First-principles data

bare Ru(0001) surface, band of the skeletal bend at C bonded to O, two Ru and W (mixed with the skeletal bend at Ru bonded to C, O and 9 Ru; the 3rd highest in wavenumber of 3 such; one mode per cell) at the reacting site after the step W(CO)6 → W(CO)5* + CO*, 1.0 nm² per periodic cell; rev-vdW-DF2 (remark: not checked against measurements; the product may have lower forms); IR intensity per cell from the dynamic dipole normal to the surface: 0.9 km/mol